Simulation summary

amorphous gallium zinc oxide with an atomic Ga:Zn ratio of 1:5, O atom (neighbours Zn at 1.92 Å (which has 4 O), Zn at 1.97 Å (4 O), Ga at 1.99 Å (5 O), Zn at 2.08 Å (4 O)), melt-quench model no. 1, without defects, 1 eV smearing, energy calibration from the experimental ZnO peak position by r2SCAN with half a core hole (remark: such values missed their lab check; a learned potential made the glass) -> O K-edge onset energy (σ = 0.25 Mb) 532.31 eV, normalized first moment of the O K-edge XAS spectrum over 528–548 eV 539.12 eV, O K-edge XAS peak position (1st of 5 peaks) 534.0 eV, energy of the 2nd of 5 maxima in the oxygen K-edge X-ray absorption spectrum 535.8 eV, O K-edge XAS peak energy E_peak (3rd of 5) 537.9 eV, O K-edge XANES peak energy (peak 4 of 5) 540.6 eV